compound	space group	case	functional	remark	cutoff phonon mean free path for 50% accumulation of κ$_{lat}$ [nm]
ZnInGaO4	R3m	N on O's site, ordered model, (3 Ga + 1 Zn)-coordinated O site, neutral, 1 unpaired electron, 1e20 defects/cm³, 300 K, relaxation-time approximation	r2SCAN + T-matrix and Boltzmann transport	this method missed its lab check; leaves out scattering by the defect's spin or reorientation; the real, disordered material conducts heat much less well	150